{"formula": "NiPdSi2(010)", "sg": "No. 11", "case": "t_film = 5.1 Å", "xc": "PBEsol", "surface energy γ [J/m²]": 1.76}
{"formula": "YGaSc4N6", "sg": "P2/m", "case": "neutral N vacancy (site 2 of 4), 24-atom cell, from the pure elements", "xc": "LDA", "remark": "doubtful: it includes the strain energy of another functional's geometry", "energy of formation [eV]": 4.74}
{"formula": "Ga2BSbP2", "sg": "P1", "xc": "HSEsol", "remark": "doubtful: it includes the strain energy of another functional's geometry", "excess enthalpy over a mechanical mixture of Cc Ga2BP3 and Cc Ga2BSb3 [meV per atom]": 67.84}
{"formula": "TeZn", "case": "(10-10)-oriented slab, about 7 Å thick, with sulfur in place of the outermost tellurium", "xc": "HSE06@PBE", "valence band maximum below the vacuum level [eV]": 6.40}
{"formula": "GeHf2O8Ti", "sg": "No. 3", "xc": "PBEsol", "mean atomic volume [Å³ per atom]": 12.4}
{"formula": "HfO4Ti(100)", "sg": "No. 119", "case": "t_film = 5.9 Å", "xc": "PET-OMat-S (machine-learned potential)", "surface energy γ [J/m²]": 0.76}
{"formula": "CaTe", "case": "(110)-oriented slab, about 9 Å thick, with magnesium in place of the outermost calcium", "xc": "HSE06", "valence band maximum below the vacuum level [eV]": 5.58}
{"formula": "AgAuCs2O2", "sg": "No. 69", "xc": "PBEsol", "theoretical density [g/cc]": 6.372, "average nearest-neighbor distance [angstrom]": 2.320, "cell parameter a [angstrom]": 6.138, "length of lattice vector b [angstrom]": 14.04, "unit cell dimension c [angstrom]": 14.58, "mean interatomic distance between gold and its 2 nearest neighbouring atoms [angstrom]": 2.012}